Simulation summary

We ran RPBE ΔSCF on r2SCAN+rVV10 geometries on a surface Ir atom (bonded to 9 Ir, and to Ti of the adsorbate; level with the adsorbate-free surface's top heavy atom; one of 2 alike) beside reacted TiI4 (split into I2Ti (on Ir) and 2 × I (on Ir)) on adsorbate-free Ir (111) facet (coverage 0.98 per nm²) (remark: its lab check passed, but had no case like this; other products may be lower) and found that its core-level Ir 4f7/2 binding energy (from the Fermi level, calibrated to one measured line) is 60.48 eV and its core-level Ir 4f7/2 binding-energy shift (relative to the substrate's own line) is -0.33 eV.

When gaseous GeH2(GeH3) (name: (germyl)dihydridogermanium) is calculated with ωB97M-V without VV10//ωB97X-D3(BJ), the dipole moment is 0.17 D.

When the reaction As (adatom) + Si (top layer) → As (top layer) + Si (adatom) (an adatom's exchange into the top layer) on clean Si<sub>0.5</sub>Ge<sub>0.5</sub>(001)-(2×1) surface of a layer commensurate with the silicon lattice (−2.0% in-plane strain) (2.36 nm² cell) is calculated with HSE06-D3(BJ)//r2SCAN+rVV10 (remark: not checked against measurements; one random arrangement of the alloy), the activation barrier is 0.98 eV and the reverse barrier is 0.66 eV.

We ran HSE06-D3(BJ)//r2SCAN+rVV10 on the etch step SF4(g) → F (on 1 Si) + SF3 (on 1 Si) (SF4 breaking its S-F bond) on bare Si(100), with buckled dimers (p(2×2)) (1.18 nm² cell) (remark: not checked against measurements) and found that its adsorption energy before reaction (negative if bound) is -0.42 eV and its reaction energy (from the separated reactants to the product) is -3.94 eV.

We ran B2GP-PLYP-D3(BJ)//ωB97X-D3(BJ) on electron-impact polar dissociation of SrCl gas to Cl⁻ + Sr⁺ (remark: not checked against measurements) and found that its thermochemical threshold energy at 0 K is 6.41 eV.

We ran harmonic transition-state theory on RPBE//rev-vdW-DF2 on the dissociation step *Co(CO)<sub>4</sub> → *Co(CO)<sub>3</sub> + *CO on the (0001) facet of Co (remark: it probably has a faster way to split; further bonds break past the saddle) and found that its log10 of the reaction probability per collision from the gas (300 °C) is 0.0.

When an O atom (bonded to 1 In and 3 Zn; 2.89 Å from the defect) at interstitial H (charge -1; as H on metal; nearest metals Zn at 1.7 Å, Zn at 1.7 Å, Ga at 2.8 Å, Zn at 3.4 Å and Ga at 3.5 Å) in amorphous form of InGaZnO<sub>4</sub> is calculated with DFT-r2SCAN (remark: such values missed their lab check; a learned potential made the glass; usually not the lowest form at this charge; includes a lasting rearrangement of the glass), the quadrupole coupling C_Q of ¹⁷O is -2.29 MHz and the field-gradient asymmetry η is 0.31.

We ran r2SCAN-D4//ωB97X-D3(BJ) on the gas-phase dissociative ionization e⁻ + AlH(iBu) → Al(iBu) + H⁺ + 2 e⁻ (remark: not checked against measurements) and found that its thermochemical threshold energy at 0 K is 15.89 eV.